Within r²SCAN, an O atom (bonded to 3 In and 1 Ga; 2.88 Å from the defect) at interstitial H (charge -1; as H on metal; nearest metals Ga at 1.8 Å, In at 1.9 Å, Zn at 3.0 Å, In at 3.4 Å and In at 3.4 Å) in amorphous mixed oxide of indium, gallium and zinc in the atomic proportions 3:1:1 (remark: such values missed their lab check; a learned potential made the glass; usually not the lowest form at this charge) is found to have a NQCC C_Q for ¹⁷O of -1.72 MHz and an asymmetry parameter of the nuclear quadrupole interaction of 0.38. The etch step (*O)4Si + H2O(g) → (*O)3Si(OH) + *OH (H2O breaking the Si-O back bond) on bare α-quartz SiO2(0001), closed by siloxane bridges (1.44 nm² cell) was studied in RPBE//r²SCAN+rVV10 (remark: not checked against measurements), where its reaction energy from separated reactants to product at the most favorable site found equals -0.44 eV. Within r²SCAN+rVV10, cleavage on the (001) plane of SnO (P4/nmm) (litharge structure) (remark: this method missed its lab check; leaves out plastic flow and lattice trapping) is found to have a minimum Griffith mode-I fracture toughness over crack-front directions of 0.148 MPa m^0.5 and a mode I critical stress intensity factor from the Griffith criterion, maximized over crack-front directions of 0.153 MPa m^0.5. Within PBEsol on HSE06 geometries, a zinc–calcium defect pair (Zn(Ga)–Ca(Ga)) in beta-Ga2O3 (charge -1, spin 1/2, on the Ga site with 4 O at a mean 1.84 Å and the Ga site with 6 O at a mean 2.00 Å, about C1 symmetry, nucleus: Zn with 4 O at 1.88 to 1.97 Å, part of the defect, 1.97 Å from the atom with the most spin) (remark: the isotropic part lacks core polarization) is found to have an a_iso(⁶⁷Zn) of -13.9 MHz and a ⁶⁷Zn dipolar hyperfine coupling T (A∥ = a_iso + 2T) of -3.11 MHz. Within G0W0@ωB97X-D3(BJ)//ωB97X-D3(BJ), gaseous Si(NEtMe)(OMe)3 (name: (ethylmethylamino)trimethoxysilane) is found to have a negative of the energy of occupied level 13 relative to vacuum, counted from the highest, degenerate levels grouped of 15.4 eV, a negative of the energy of occupied level 14 relative to vacuum, counted from the highest, degenerate levels grouped of 15.4 eV, a negative of the energy of occupied level 15 relative to vacuum, counted from the highest, degenerate levels grouped of 15.8 eV, a negative of the energy of occupied level 16 relative to vacuum, counted from the highest, degenerate levels grouped of 16.5 eV, a negative of the energy of occupied level 17 relative to vacuum, counted from the highest, degenerate levels grouped of 16.6 eV and a negative of the energy of occupied level 18 relative to vacuum, counted from the highest, degenerate levels grouped of 17.8 eV. RuOF4 + N2H4 → Ru(NH2NH)(OH)F4 (addition, gas phase) was studied in transition-state theory with Eckart tunneling on PW6B95-D3(BJ)//ωB97X-D3(BJ) (remark: not checked against measurements; needs a change of spin, so may be far slower; another path, which needs no crossing of spins, may set the rate; overstated, as the saddle lies below the reactants; may be far slower at low pressure), where its log10(k∞/cm³ molecule⁻¹ s⁻¹) at 100 °C on the triplet surface equals -11.5, its log10(k∞/cm³ molecule⁻¹ s⁻¹) at 200 °C on the triplet surface equals -11.7, its log10(k∞/cm³ molecule⁻¹ s⁻¹) at 300 °C on the triplet surface equals -11.7 and its log10(k∞/cm³ molecule⁻¹ s⁻¹) at 400 °C on the triplet surface equals -11.8. Within HSE06, a sulfur-on-phosphorus substitution (S(P)) in cubic ordered In0.25Al0.75P (P-43m, no. 215) (ordered alloy, elemental reference states for all atomic chemical potentials) (remark: not checked against measurements) is found to have a defect formation energy E^f for a mid-gap Fermi level of -0.54 eV, a most stable charge state with the Fermi level at midgap of 1 e and an energy of formation for net charge +1 with the electron chemical potential at the VBM of -1.74 eV. the reaction CoCp(CO)2* + H* → Co(CO)2* + CpH* on Si-terminated CoSi2(111) precovered with 8.1 H per nm² (1.49 nm² surface supercell) was studied in harmonic transition-state theory on r²SCAN+rVV10//rev-vdW-DF2 (remark: the same calculation in rev-vdW-DF2 missed its lab check on clean surfaces' barriers; the layer has a lower arrangement that the search missed; the saddle has no imaginary mode on a rigid slab; a lower path, on which other bonds change too, may exist; the barrier may be too low, as DFT didn't follow the whole path; a lower path may have been missed; DFT didn't follow the whole path; may be too fast, as any rise to the separated fragments isn't counted), where its log10 of the forward rate constant in s⁻¹ at 200 °C, per site at unit coverages equals -15.5, its log10 of the forward rate constant in s⁻¹ at 300 °C, per site at unit coverages equals -10.6 and its log10 of the forward rate constant in s⁻¹ at 400 °C, per site at unit coverages equals -7.2. Within RPBE//r²SCAN+rVV10, the reaction O-H* + Zr(NEtMe)4 → O-Zr(NEtMe)3* + HNEtMe (first ligand exchange) on amorphous InGaZnO4 with a surface OH density of 6.9 nm⁻² (1.16 nm² surface cell) (remark: r2SCAN+rVV10 missed its lab check on barriers; no saddle was found; one patch of a glass that a learned potential made; the barrier from the intact adsorbed state is unknown; the path is probably at a poor site) is found to have an overall Ea (max. rise from any state to a later state, incl. desorption) of 0.37 eV. a free-standing (11-20) film of 8 cation layers cut from hexagonal (P-3m1) La2O3 (indexed on a 3.9 × 3.9 × 6.1 Å cell, with 2 HF taken up on each face per 41 Å² cell) was studied in r²SCAN+rVV10 (remark: not checked against measurements), where its interlayer spacing between cation layers 1 and 2 (numbered from the surface, averaged over both faces) equals 1.996 angstrom, its interlayer spacing between cation layers 2 and 3 (numbered from the surface, averaged over both faces) equals 1.967 angstrom, its interlayer spacing between cation layers 3 and 4 (numbered from the surface, averaged over both faces) equals 1.974 angstrom and its interlayer spacing between cation layers 4 and 5 (numbered from the surface, averaged over both faces) equals 1.953 angstrom. H atom transfer from adsorbed CH3CHCH3 to the Al-terminated Ni2Al3(10-11) surface, leaving CH3CCH3* was studied in harmonic transition-state theory on RPBE//rev-vdW-DF2, where its lg(k_fwd/s⁻¹) at 200 °C equals 0.0, its lg(k_fwd/s⁻¹) at 300 °C equals 2.4, its lg(k_fwd/s⁻¹) at 400 °C equals 4.0 and its log₁₀(k_−1/s⁻¹), reverse step, per site with θ = 1 for each reacting adsorbate, T = 300 °C equals 2.8. Within HISS, missing O atom with H added, near the boundary of amorphous SiO2 on amorphous InGaZnO4 (d_int = 5.6 Å (in a-SiO2, from interface #2)) (remark: one site in one model; a metastable level in HSE06; the passivant doesn't stay bonded at the defect; its depth differs with its charge; the same calculation in HSE06 missed its lab check) is found to have a (+3/+2) charge transition level above the VBM of amorphous InGaZnO4 of 2.77 eV and a (+2/+1) charge transition level above the VBM of amorphous InGaZnO4 of 2.18 eV.